First-principles data

Formula; Symmetry; Functional; Remark; Computed direct gap E_g,dir [eV]
CdZn₂O₃; P6₃mc; DFT (PBEsol); doubtful: the gap is so narrow that the bands may be crossed or inverted; 0.079